First-principles data

4H-SiC, diffusion of interstitial Ru, doubly positive | CCSD(T) embedded in RPA+ (remark: The region's orbitals weren't clearly set apart from the rest in both structures, so the two regions may not be alike; this method missed its lab check) | Em in the (0 0 1) plane: 3.53 eV